We ran r²SCAN+U on Cs₂VF₇ (No. 129) and found that its density is 3.55 g/cm³ and its energy above competing phases is 91 meV/atom.
When Zn3WN4 (Pmn21) is calculated with DFT-r2SCAN, the density is 7.43 g/cm³, the energy above competing phases is -188 meV/atom and the cohesive energy is 4.36 eV/atom.
We ran r²SCAN+rVV10 on TlSrBr₃ (No. 62) and found that its density is 5.00 g/cm³, its energy above competing phases is 41 meV/atom and its cohesive energy is 3.56 eV/atom.
When Hf₃Se (No. 82) is calculated with DFT-r2SCAN, the density is 12.78 g/cm³, the energy above competing phases is 77 meV/atom, the cohesive energy is 6.03 eV/atom and the states at Fermi level is 0.61 per eV per atom.
We ran r²SCAN+U+rVV10 on RbMnO₂ (No. 59) and found that its density is 5.03 g/cm³.
We ran DFT-r2SCAN on rhombohedral lanthanum oxide fluoride and found that its density is 6.04 g/cm³, its energy above competing phases is -58 meV/atom and its cohesive energy is 6.71 eV/atom. Experimentally, LaOF (CaF2 type, Fm-3m) has a density of 6 g/cm³ (X-ray density from lattice constants, X-ray diffraction).
We ran DFT-r2SCAN on Ti₄CuAl₈ (No. 65) and found that its density is 3.80 g/cm³, its energy above competing phases is 99 meV/atom, its cohesive energy is 4.30 eV/atom and its states at Fermi level is 0.64 per eV per atom.
When La₄Pt₃ (No. 220) is calculated with DFT-PBE, the density is 9.79 g/cm³, the energy above competing phases is 7 meV/atom, the cohesive energy is 5.81 eV/atom and the states at Fermi level is 1.13 per eV per atom.